Computed values

Task: estimate the optB88-vdW//rev-vdW-DF2 result for the reaction Ru(cymene)(chd)* + O* → Ru(cyclo[C(CH(CH3)2)CHCHC(CH2)CHCH])(chd)* + OH* on Ru(0001) (chd: 1,3-cyclohexadiene, cymene: p-cymene) (remark: the same calculation in rev-vdW-DF2 missed its lab check).
Answer: activation barrier from the separately adsorbed reactants 1.44 eV

Task: estimate the RPBE//rev-vdW-DF2 result for the Langmuir–Hinshelwood step Al(CH3)2* + MoCl4* → Al(CH3)2Cl* + MoCl3* on Mo(110) (remark: close to its periodic image, so may depend on the cell's size; only an estimate, as no saddle converged; the top lies below the separated reactants or products).
Answer: activation barrier from the separately adsorbed reactants 0.52 eV

Task: estimate the RPBE//rev-vdW-DF2 result for the RhF6 + Si → RhF5 + SiF reaction with all species adsorbed on Rh(111).
Answer: activation barrier from the separately adsorbed reactants 0.11 eV